Formula & Case & Functional & Normal stress at 18% elongation [GPa] \\
\hline
Σ = 5 (210) symmetric tilt boundary about [001] in fcc copper decorated with substitutional silver & 30-site bicrystal, 3.6 Å wide at its narrowest, GBs every 12 Å, one Ag atom per 0.14 nm² of GB, strained along the GB normal at 0 K with lateral lattice constants fixed, ε = 0 at the pristine bicrystal length, positive = tensile & DFT-r2SCAN & 15.7 \\